DFT results

formula, symmetry, system, theory, remark, result
amorphous InGaZnO4 with 6.9 OH per nm², -, "N atom (bonded to 2 C and Hf; N-C 1.45 Å, N-Hf 2.08 Å) of intact adsorbed Hf(NEtMe)4, coverage 0.43 per nm²", PBEsol ΔSCF on r²SCAN+rVV10 geometries, "not checked against measurements; one small patch, and a learned potential made the glass; the surface is metastable, as it has a lower form; at best metastable, as a reacted form is lower", XPS chemical shift of N 1s referenced to N bonded to 2 C and one Hf in TEMAHf vapor -0.57 eV
polar orthorhombic (Pca21) HfO₂ with Y on 6.25% of the cation sites and compensating vacancies on 1.56% of the O sites, -, "(001) thin film, in-plane biaxial strain +3%, one Hf₃₀Y₂O₆₃ quasirandom supercell, homogeneous ferroelectric switching along the Pbcm path in which O²⁻ penetrates the cation planes", HSE06 on r²SCAN+rVV10 geometries, not checked against measurements, polarisation switching barrier 209.9 meV per formula unit
O₂* → 2O* step on Rh(211) precovered with methylcyclopentadienyl (MeCp) at 1.7 per nm², -, simulation cell of 1.78 nm² in the surface plane, RPBE//rev-vdW-DF2, "the layer has a lower arrangement that the search missed; counts from the reactant's rearranged layer; the top may be too high, as its layer is in a higher form than the reactant's; the clean surface's value is doubtful; the clean surface's cell may differ in width", "coverage-induced shift of the transition-state energy from its clean-surface value, both relative to the gas phase -0.05 eV"
ordered AlSb₀.₁₂₅As₀.₈₇₅, "F-43m, cubic", "carbon at an interstitial site, atomically ordered alloy", DD-RSH-CAM, a lower state may be missing; this method missed its lab check on levels, zero-phonon energy for electron capture at a centre of charge +1 1.39 eV; relaxation energy for electron capture in charge state +1 0.40 eV; mean phonon energy of the q → q − 1 electron-capture transition with q = +1 28 meV; lower bound on the Huang–Rhys factor S for electron capture in charge state +1 14.2; classical nonradiative multiphonon (NMP) barrier for electron capture in charge state +1 0.63 eV; emission maximum assuming radiative electron capture by a center of charge +1 1.00 eV
bare Ag(111), -, "ordered monolayer of the carboxylic acid C13H10O2 (R-COOH → RCOO* + ½ H2, R = biphenyl-4-yl), 3.47 molecules per nm², 1 per cell", rev-vdW-DF2, this kind of calculation missed its lab check; such changes were mostly too negative, ΔΦ -0.36 eV
TaN, P-62m, "Ni migration by the vacancy mechanism, on Ta's site, paired with a vacancy of Ta", optB86b-vdW on r²SCAN geometries, not checked against measurements; activation energies built on it missed their lab check, Em along [001] 3.32 eV; upper limit of the migration energy within the (001) plane 3.82 eV; upper bound on the migration barrier for three-dimensional diffusion 3.92 eV; energy of the highest solute–vacancy exchange transition state above the lowest-energy solute–vacancy pair 0.85 eV
"HCl on hydrogen-covered, Al-terminated θ-CuAl₂(001) (H coverage 19.2 nm⁻²)", -, simulation cell of 1.46 nm² in the surface plane, RPBE//rev-vdW-DF2, the same calculation in rev-vdW-DF2 missed its lab check on clean surfaces; an adsorbed state may be short-lived, adsorption energy difference from the bare surface (positive if weaker) 0.08 eV
bare 4H-SiC(11-20), -, "C atom (bonded to 3 H and Si; one of 3 alike) of intact adsorbed SiMe3(NMe2), surface coverage 0.93 nm⁻²", r²SCAN on r²SCAN+rVV10 geometries, "at best metastable, as a reacted form is lower", Bader charge on C in the ground state -0.76 e; q_Bader(C) with the core hole (hole charge included) -1.42 e; Bader electrons gained by the adsorbate upon core-hole creation (overestimates the charge transfer) 0.12; highest minus lowest initial-state C 1s core-level shift (CLS) among like atoms 0.30 eV
niobium trialuminide, "I4/mmm, tetragonal", "D0₂₂, uniaxial deformation normal to (110) with the transverse lattice clamped", GGA-PBEsol, -, true stress σ at a tensile strain of 18% 26.6 GPa; true stress σ at a tensile strain of 21% 27.2 GPa; true stress σ at a tensile strain of 24% 27.2 GPa; true stress σ at a tensile strain of 27% 26.6 GPa
vacuum-separated HfO₂ (100) slab containing 6 cation planes and constructed from the non-centrosymmetric orthorhombic structure (space group Pca2_1), -, "clean 1×2 slab, polar direction c, 1 V_O and 2 substitutional Dy on Hf sites per 51 Å² cell, dopants in cation layer 2 (surface = 1)", LDA on r²SCAN+rVV10 geometries, the same calculation in r2SCAN+rVV10 missed its lab check; the doped film is only metastable with the dopants in the middle; includes a rearrangement of a face with the dopants in the middle, "E(Dy at site) − E(Dy at mid-film), negative if favorable -0.337 eV per Dy"
2H-molybdenum(IV) telluride, "P6₃/mmc, hexagonal", strontium on the molybdenum site, r²SCAN+rVV10 with HSE06 band edges, -, (−/2−) level relative to the valence band maximum 0.82 eV; (−/2−) level's depth below the conduction band minimum 0.37 eV
amorphous In-Zn-O with In:Zn = 1:1, -, "O atom (bonded to 2 In and 2 Zn; 2.57 Å from the defect) at interstitial H (charge -1; as H on metal; nearest metals In at 1.9 Å, In at 2.0 Å, In at 2.6 Å, In at 3.2 Å and In at 3.5 Å)", r²SCAN, such values missed their lab check; a learned potential made the glass; usually not the lowest form at this charge, ¹⁷O quadrupolar coupling constant C_Q 2.86 MHz; asymmetry parameter of the nuclear quadrupole interaction 0.58
BP (F-43m) with Ge on 6.25% of the P sites (2.7×10²¹ cm⁻³), -, "periodic array of neutral dopants, at the undoped r2SCAN lattice, no spin-orbit coupling", HSE06 on r²SCAN geometries, not checked against measurements, band velocity renormalization v/v_undoped at the Fermi surface (corrected for Brillouin-zone folding) 1; spectral weight of the unfolded band at the Fermi surface 75 %; fraction of the band's weight on germanium at the Fermi surface 11 %; pre-doping band weight on the replaced atom at EF 3.6 %
Ga vacancy close to the interface between an amorphous HfO₂ layer and the amorphous InGaZnO₄ beneath it, -, "z = 1.0 Å into amorphous InGaZnO₄, with z = 0 at interface 1", r²SCAN, one site in one model; the glass itself may hold the carrier; includes a wider rearrangement of the stack; an unsure charge correction; a broken-symmetry spin state; the same calculation in HSE06 missed its lab check, (+4/0) charge transition level above the a-InGaZnO₄ VBM 0.41 eV
polar orthorhombic (Pca21) Hf0.5Zr0.5O2, -, "clamped to the polar phase's (011) plane at -1% biaxial strain, in its own lowest orientation, one quasi-random Hf16Zr16O64 cell", r²SCAN+rVV10, not checked against measurements, shortest cell edge in the pseudocubic setting 5.042 Å; bpc (apc ≤ bpc ≤ cpc) 5.058 Å; largest of the three pseudocubic cell lengths 5.198 Å
surface reaction (CH₃)₂NNH₂_ads → N(CH₃)₂_ads + NH₂_ads on Ru(0001) with a F precoverage of 11.8 × 10¹⁴ atoms/cm², -, simulation cell of 1.02 nm² in the surface plane, optB88-vdW//rev-vdW-DF2, "the same calculation in rev-vdW-DF2 missed its lab check on clean surfaces' barriers; the barrier may be too high, as the path starts above the reactants' lowest state", "activation barrier relative to the adsorbed reactant 1.69 eV; coverage-induced shift of the transition-state energy from its clean-surface value, both relative to the gas phase 0.88 eV"
"substrate-free HfO₂ film 5 cation layers thick, cut parallel to the (211) plane of the antipolar Pbca crystal", -, "indices for (a, b, c) = (10.0, 5.2, 5.0) Å, substitutional NH on O sites, 4 per 89 Å² on each side", r²SCAN+rVV10, not checked against measurements, average bond length of 2-fold coordinated surface O 1.99 Å; avg. Bader charge of surface O (CN = 2) -1.27 e; average bond length of 3-fold coordinated surface O 2.14 Å; avg. Bader charge of surface O (CN = 3) -1.34 e; average bond length of 4-fold coordinated surface O 2.17 Å; avg. Bader charge of surface O (CN = 4) -1.34 e
aqueous cleavage of the Si-O bond of Si(SiH3)3-OH (a cluster model of silicon) by acid hydrolysis with H3O⁺, -, "explicit solvation by 3 further H2O, 1 mol dm⁻³ etchant, by an associative mechanism", PBE0-D3(BJ)/SMD//B3LYP-D4, "this method missed its lab check; probably too high, as the hydronium must stay beside the bond", "ΔG of the reactant complex vs. separated reactants (25 °C) 23.6 kJ mol⁻¹; free energy of the adduct intermediate relative to the isolated reactants at 25 °C 79.3 kJ mol⁻¹; relative Gibbs energy of the post-reaction complex (25 °C, separated reactants as zero) 21.1 kJ mol⁻¹"
ordered Hf₀.₅Zr₀.₅O₂, "Pc, monoclinic", "complex of gallium on the hafnium site and aluminum on the zirconium site, polar orthorhombic phase, Hf and Zr in alternate (001) planes, charge -1, spin 1/2, about C1 symmetry, nucleus: Ga with 5 O at 1.92 to 2.12 Å, part of the defect, 2.31 Å from the atom with the most spin", PBEsol on HSE06 geometries, this charge is never the stable one, ⁶⁹Ga quadrupole coupling constant 31.7 MHz; atomic spin population (Voronoi partitioning) -0.003 electrons
clean Al(111) single-crystal surface, -, "ordered monolayer of the carboxylic acid C8H8O2 (R-COOH → RCOO* + ½ H2, R = benzyl), 4.84 × 10¹⁴ molecules/cm², 2 per cell", rev-vdW-DF2, this kind of calculation missed its lab check; such changes were mostly too negative; a thicker slab binds a little more weakly, ΔΦ -1.45 eV
the reaction Mo(N(CH3)2)4* → Mo(CH3NCH2)(N(CH3)2)3* + H* on Mo(321) precovered with 10.8 NH per nm², -, 1.67 nm² cell, harmonic transition-state theory on r²SCAN+rVV10//rev-vdW-DF2, "the same calculation in rev-vdW-DF2 missed its lab check on clean surfaces' barriers; may be too fast, as any rise to the separated fragments isn't counted", "log10 of the rate constant of the forward reaction in s⁻¹ at 200 °C 4.1; log10 of the rate constant of the forward reaction in s⁻¹ at 300 °C 5.4; log10 of the rate constant of the forward reaction in s⁻¹ at 400 °C 6.4; base-10 logarithm of the reaction probability per incident gas molecule at 300 °C, if not blocked by the layer -5.2"
(101) face of α-cristobalite (SiO₂) bearing 4.9 single silanols (≡Si–OH) per square nanometre, -, "reaction O-InMe2* + glycol → O-InMe(OCH2CH2OH)* + CH4 (co-reactant's ligand exchange; following O-H* + InMe3 → O-InMe2* + CH4; the grafted In is bonded to one O and one OH of the surface), periodic cell with a 1.63 nm² cross section", r²SCAN+rVV10, -, position of the slab's highest filled level on the vacuum scale prior to the reaction step -6.59 eV; slab LUMO energy relative to vacuum before the reaction step -1.40 eV; change in the supercell dipole moment along the outward surface normal from the pre-reaction surface to the TS 0.45 e Å
"rutile GeO₂:Zr (P42/mnm) with Zr_Ge on 2.08% of Ge sites, 7.5×10²⁰ cm⁻³", -, "neutral dopants in a periodic supercell, undoped r2SCAN lattice parameters, without SOC", r²SCAN, not checked against measurements, "CB velocity ratio (doped/undoped, corrected for zone folding, at the EF expected for 1 e⁻ per dopant) 0.98; unfolded conduction band (CB) weight at the Fermi level for an electron density equal to the dopant density 96 %; Zr-derived fraction of the conduction band (CB) at the nominal Fermi level for one electron per impurity 0.2 %; pre-doping CB weight on the replaced atom at EF for 1 e⁻ per dopant 1.2 %"
reaction Ti(N(CH3)2)3(Cp)* → Ti(cyclo[CCHCHCHCH])(N(CH3)2)3* + H* on Si-terminated C54-TiSi2(111) precovered with 8.8 Cl per nm², -, simulation cell of 1.82 nm² in the surface plane, harmonic transition-state theory on optB88-vdW//rev-vdW-DF2, "the same calculation in rev-vdW-DF2 missed its lab check on clean surfaces' barriers; the surface itself rearranges; the layer rearranges into a lower form than its reference; an adsorbed state may be short-lived; counts from the reactant's rearranged layer; the top may be too high, as its layer is in a higher form than the reactant's; may include a further rebuilding of the surface; may be too fast, as any rise to the separated fragments isn't counted", log10 of the rate constant of the forward reaction in s⁻¹ at 200 °C -15.3; log10 of the rate constant of the forward reaction in s⁻¹ at 300 °C -10.1; log10 of the rate constant of the forward reaction in s⁻¹ at 400 °C -6.5